Calculations on an O atom (bonded to 3 In at 2.04 to 2.15 Å) in low-density non-crystalline InGaZnO4 (mass density 5.24 g/cm³) (defect-free, quenched sample 8) with LAK on r²SCAN geometries (remark: such values missed their lab check; a learned potential made the glass) yield a C_Q(¹⁷O) of 4.71 MHz.